Computed values

Formula & System & Theory & Remark & Result \\
\hline
gaseous IrF3 & name: iridium trifluoride & binary-encounter-Bethe (BEB) theory on G0W0 levels//ωB97X-D3(BJ) & not checked against measurements & peak total electron-impact ionization cross section 9.10 Å²; electron energy at the peak of the ionization cross section 102 eV \\
gaseous SiEt & name: ethylsilicon & binary-encounter-Bethe (BEB) theory on Hartree-Fock orbitals with an ωB97M-V threshold & this method missed its lab check & peak total electron-impact ionization cross section 9.87 Å² \\